First-principles data

V₂Ru₅Ir (Cm, no. 8) by r2SCAN => DOS at the Fermi level 0.83 per eV per atom
Mn₂Co₄Sn₂C (I4/mmm, no. 139) by r2SCAN => DOS at the Fermi level 0.52 per eV per atom
Cu₅In (Cmmm, no. 65) by r2SCAN => DOS at the Fermi level 0.30 per eV per atom
Ba2In5Ga3 (P-4m2) by r2SCAN => DOS at the Fermi level 0.22 per eV per atom
CeZnGe (P6₃/mmc, no. 194) by r2SCAN => DOS at the Fermi level 0.28 per eV per atom
HfRh₆Ge₃P (P-6m2, no. 187) by r2SCAN => DOS at the Fermi level 0.46 per eV per atom
VCrRuGe (F-43m, no. 216) by r2SCAN => DOS at the Fermi level 0.43 per eV per atom
Cu4GaGe (Cmcm) by r2SCAN => DOS at the Fermi level 0.31 per eV per atom
Ce₅YN₆ (C2/m, no. 12) by r2SCAN => DOS at the Fermi level 0.87 per eV per atom
CaLa2Pd (Cmcm) by r2SCAN => DOS at the Fermi level 0.89 per eV per atom
Hf₃O (P6₃22, no. 182) by r2SCAN => DOS at the Fermi level 0.54 per eV per atom
BaAgGe2 (Cmcm) by r2SCAN => DOS at the Fermi level 0.27 per eV per atom
CaLaRhPt (Amm2, no. 38) by r2SCAN => DOS at the Fermi level 0.18 per eV per atom
RhPd₃Sb₂ (C2/m, no. 12) by r2SCAN => DOS at the Fermi level 0.59 per eV per atom
HfZr₂O (Pnna, no. 52) by r2SCAN => DOS at the Fermi level 0.42 per eV per atom
ZnInGa₆ (P4/mmm, no. 123) by r2SCAN => DOS at the Fermi level 0.35 per eV per atom
Y2IrZn16 (R3m) by r2SCAN => DOS at the Fermi level 0.40 per eV per atom
TaW₆Mo₅ (Immm, no. 71) by r2SCAN => DOS at the Fermi level 0.41 per eV per atom
ScZrCu (I4mm, no. 107) by r2SCAN => DOS at the Fermi level 1.05 per eV per atom
Nb3Mn4Al (P4/mmm) by r2SCAN => DOS at the Fermi level 0.41 per eV per atom
ErCuIn (P-62m, no. 189) by r2SCAN => DOS at the Fermi level 0.35 per eV per atom
Y6As5P (C2/m) by r2SCAN => DOS at the Fermi level 0.076 per eV per atom
Sc₂Zn₃Al₃ (Amm2, no. 38) by r2SCAN => DOS at the Fermi level 0.39 per eV per atom
Zr9Cu2P4 (P4/mbm) by r2SCAN => DOS at the Fermi level 0.80 per eV per atom
BaPd4Si4 (I4/m) by r2SCAN => DOS at the Fermi level 0.17 per eV per atom
TiNb₂AuN (P4/mmm, no. 123) by r2SCAN => DOS at the Fermi level 0.50 per eV per atom
Ta₂PtSe₄S₂ (C2/m, no. 12) by r2SCAN+rVV10 => DOS at the Fermi level 0.13 per eV per atom
2H-silver nickelate (P6₃/mmc, no. 194) by r2SCAN+U => DOS at the Fermi level 0.33 per eV per atom
ErMgPd (P-62m, no. 189) by r2SCAN => DOS at the Fermi level 0.73 per eV per atom
TaNi₂Se₆ (C2/m, no. 12) by r2SCAN+rVV10 => DOS at the Fermi level 0.35 per eV per atom
Rb₂CuAmCl₆ (C2/m, no. 12) by r2SCAN+rVV10 => DOS at the Fermi level 0.34 per eV per atom
Pd5Cu2Ag2 (P-1) by r2SCAN => DOS at the Fermi level 0.60 per eV per atom